We ran PBEsol on B3N2P (space group I-4m2) (at a pressure of 5 GPa) (remark: without LO-TO splitting) and found that its highest Γ-point phonon frequency is 1052 cm-1.

We ran r2SCAN on InAl3BN5 (space group R3m) and found that its electron effective mass m* is 0.36 mₑ.